First-principles data

| Formula | Case | Theory | Remark | Result |
|---|---|---|---|---|
| Ge–H bond scission by OH⁻(aq) in the Ge(GeH$_3$)$_2$(OH)-H cluster model of germanium | 3 further explicit waters, etchant at 1 mol/L, associative path | r²SCAN-D4/SMD//B3LYP-D4 | this method missed its lab check; no saddle was found, so a constrained structure stands in for it | ΔG of TS2 vs. separated reactants (Ge–H cleavage, 25 °C) 93.5 kJ mol⁻¹ |
| rupture of the Si–O bond of Si(OSiH$_3$)F$_2$-OSiH$_3$ (a molecular model of SiO$_2$) by H$_2$PO$_4$⁻-assisted water attack in aqueous medium | 3 further explicit waters, etchant at 1 mol/L, associative path | LC-ωPBE-D3(BJ)/SMD//B3LYP-D4 | this method missed its lab check; in ωB97M-V/SMD it lies below a neighboring minimum, so is no barrier from that side | relative free energy of the second transition structure (H transfer) at 25 °C, with the sum of the isolated reactants set to zero 18.2 kJ mol⁻¹; free energy of the third activated complex (H transfer) relative to the sum of the individual reactant free energies at 25 °C 27.6 kJ mol⁻¹ |
| aqueous Si(OSiH$_3$)$_2$Cl-OSiH$_3$ + HF + H$_3$O⁺ reaction (Si–O cleavage, SiO$_2$ cluster model) | 3 further explicit waters, etchant at 1 mol/L, its parts already together, associative path | ωB97M-V/C-PCM//B3LYP-D4 | this method missed its lab check; in ωB97M-V/SMD it lies below a neighboring minimum, so is no barrier from that side | relative free energy of the second transition structure (H transfer) at 25 °C, with the sum of the isolated reactants set to zero 61.8 kJ mol⁻¹; Gibbs free energy change from the isolated reactants to transition state 3 (silicon–oxygen bond scission) at 25 °C 51.4 kJ mol⁻¹ |
| splitting of the Si(OH)-Si bond by HF$_2$⁻ at a (111)-type corner atom of a water-solvated ten-atom silicon cage with dangling bonds saturated by hydrogen | 3 further explicit waters, etchant at 1 mol/L, associative path | PBE0-D3(BJ)/SMD//B3LYP-D4 | this method missed its lab check; no saddle was found, so a constrained structure stands in for it | Gibbs free energy of TS2 (Si–Si cleavage and H transfer) relative to the separated reactants at 25 °C 73.5 kJ mol⁻¹ |
| B–O bond cleavage in BF$_2$-OSi(OH)$_3$ (a borosilicate glass cluster model) by HF in aqueous solution | 3 further explicit waters, etchant at 1 mol/L, associative path | PBE0-D3(BJ)/SMD//B3LYP-D4 | this method missed its lab check; no saddle was found, so a constrained structure stands in for it | relative Gibbs energy of TS2 (B-O cleavage and H transfer, 25 °C, separated reactants = 0) 42.1 kJ mol⁻¹ |
| the aqueous cleavage of the Ge-O bond of Ge(OH)2F-OGe(OH)3 (a cluster model of GeO2) by HF | 3 further explicit waters, etchant at 1 mol/L, associative path | LC-ωPBE-D3(BJ)/SMD//B3LYP-D4 | this method missed its lab check; in ωB97M-V/SMD it lies below a neighboring minimum, so is no barrier from that side | relative free energy of the second transition structure (H transfer) at 25 °C, with the sum of the isolated reactants set to zero 1.5 kJ mol⁻¹; Gibbs free energy change at 25 °C from the separated reactants to transition state 4 (H-transfer step) 13.0 kJ mol⁻¹; relative Gibbs energy of TS5 (H transfer, 25 °C, separated reactants = 0) 20.1 kJ mol⁻¹ |
| aqueous Si–N bond cleavage in Si(NH$_2$)$_3$-N(SiH$_3$)$_2$ (Si3N4 cluster model) by H2O with the assistance of H$_2$SO$_4$ | 3 further explicit waters, etchant at 1 mol/L, its parts already together, associative path | ωB97M-V/C-PCM//B3LYP-D4 | this method missed its lab check; in ωB97M-V/SMD it lies below a neighboring minimum, so is no barrier from that side | relative free energy of the second transition structure (H transfer) at 25 °C, with the sum of the isolated reactants set to zero -40.7 kJ mol⁻¹ |
| aqueous-phase scission of the Si-O linkage by HF$_2$⁻ in the Si(CH$_3$)$_3$-OSiH$_3$ cluster representing an organosilicate low-κ dielectric | 3 further explicit waters, etchant at 1 mol/L, associative path | ωB97M-V/SMD//B3LYP-D4 | this method missed its lab check; in ωB97M-V/SMD it lies below a neighboring minimum, so is no barrier from that side | relative Gibbs energy of TS2 (Si-O cleavage and H transfer, 25 °C, separated reactants = 0) 72.3 kJ mol⁻¹ |
| cleavage of the Si–O bond in Si(CH$_3$)$_2$(OH)-OSiH$_3$, a molecular model of low-k organosilicate glass, by aqueous HF | 3 further explicit waters, etchant at 1 mol/L, associative path | PBE0-D3(BJ)/SMD//B3LYP-D4 | this method missed its lab check; in ωB97M-V/SMD it lies below a neighboring minimum, so is no barrier from that side | relative free energy of the second transition structure (H transfer) at 25 °C, with the sum of the isolated reactants set to zero 73.4 kJ mol⁻¹; TS3 free energy vs. free reactants (H transfer with Si-O bond rupture, 25 °C) 72.6 kJ mol⁻¹ |
| aqueous cleavage of the Si-Si bond of SiH-Si across the dimer of a nine-atom cage cut from Si(100) and capped with H (a cluster model of silicon) by HF | 3 further explicit waters, etchant at 1 mol/L, direct path with no adduct | ωB97M-V/SMD//B3LYP-D4 | this method missed its lab check; in ωB97M-V/SMD it lies below a neighboring minimum, so is no barrier from that side | relative free energy of the second transition structure (H transfer) at 25 °C, with the sum of the isolated reactants set to zero 84.9 kJ mol⁻¹ |
| aqueous hydrolysis of SiF$_3$-OH at the Si–O linkage | 3 further explicit waters, in pure water, associative path | LC-ωPBE-D3(BJ)/SMD//B3LYP-D4 | this method missed its lab check; in ωB97M-V/SMD it lies below a neighboring minimum, so is no barrier from that side | relative free energy of the second transition structure (H transfer) at 25 °C, with the sum of the isolated reactants set to zero -1.1 kJ mol⁻¹ |
| Si–N bond cleavage in the silicon nitride cluster model Si(NH$_2$)$_2$(OH)-NHSiH$_3$ by F⁻ with NH$_4$⁺ in aqueous solution | 3 further explicit waters, etchant at 1 mol/L, its parts already together, associative path | PBE0-D3(BJ)/SMD//B3LYP-D4 | this method missed its lab check; in ωB97M-V/SMD it lies below a neighboring minimum, so is no barrier from that side | relative free energy of the second transition structure (H transfer) at 25 °C, with the sum of the isolated reactants set to zero 19.8 kJ mol⁻¹; free energy of the third activated complex (H transfer) relative to the sum of the individual reactant free energies at 25 °C -3.5 kJ mol⁻¹ |
| B–O bond cleavage in BF$_2$-OSi(OH)$_3$ (a borosilicate glass cluster model) by H$_3$PO$_4$ in aqueous solution | 3 further explicit waters, etchant at 1 mol/L, associative path | PBE0-D3(BJ)/SMD//B3LYP-D4 | this method missed its lab check; in ωB97M-V/SMD it lies below a neighboring minimum, so is no barrier from that side | ΔG(TS2, 2 H transfers) vs. separated reactants at 25 °C -19.8 kJ mol⁻¹ |
| the aqueous cleavage of the Si-Ge bond of SiH2(GeH3)-GeH3 (a cluster model of SiGe) by HO2⁻ (keeping its O-O bond) | 3 further explicit waters, etchant at 1 mol/L, associative path | ωB97M-V/C-PCM//B3LYP-D4 | this method missed its lab check; no saddle was found, so a constrained structure stands in for it | ΔG of TS2 vs. separated reactants (Si–Ge cleavage, 25 °C) 24.6 kJ mol⁻¹ |
| the aqueous cleavage of the Ge-O bond of Ge(GeH3)3-OGeH3 (a cluster model of germanium's native oxide) by OH⁻ | 3 further explicit waters, etchant at 1 mol/L, associative path | PBE0-D3(BJ)/SMD//B3LYP-D4 | this method missed its lab check; no saddle was found, so a constrained structure stands in for it | ΔG of TS2 vs. separated reactants (Ge–O cleavage, 25 °C) 37.9 kJ mol⁻¹ |
| aqueous cleavage of the Si-O bond of Si(OH)3-OB(OH)3⁻ (a cluster model of borosilicate glass) by HF with H3O⁺ | 3 further explicit waters, etchant at 1 mol/L, its parts already together, associative path | ωB97M-V/C-PCM//B3LYP-D4 | this method missed its lab check; in ωB97M-V/SMD it lies below a neighboring minimum, so is no barrier from that side | relative free energy of the second transition structure (H transfer) at 25 °C, with the sum of the isolated reactants set to zero -29.1 kJ mol⁻¹; Gibbs free energy change at 25 °C from the separated reactants to transition state 4 (H-transfer step) -33.5 kJ mol⁻¹ |